Computed values

Cu2CdSnO4 (C2/m), ε_biax = +0.75% in the (001) plane by GGA-PBEsol (remark: doubtful: the gap is so narrow that the bands may be crossed or inverted) → calculated smallest direct gap 0.323 eV
GaAlS3 (R-3c) by GGA-PBEsol → calculated smallest direct gap 1.381 eV
beta-Ge3N4, ε_biax = +0.5% in the (0001) plane by HSE06@PBE → calculated smallest direct gap 3.018 eV
Zr3Si3N8 (R3), ε_biax = -1.2% in the (0001) plane by r²SCAN → calculated smallest direct gap 2.900 eV